Simulation summary

| Formula | Space group | System | Functional | Result |
|---|---|---|---|---|
| W2S3Se | P-6m2 | P-6m2 order with 20% unlike pairs | PBE+D3(BJ) | density 8.349 g/cm³; mean distance to the nearest neighbour 2.430 Å; lattice constant a 3.184 Å; lattice constant c 24.59 Å |
| hexagonal WMo$_{3}$S$_{8}$ | P-6m2 | +1% biaxial strain in the (0001) plane | PBE0@PBE | computed smallest direct gap 2.812 eV |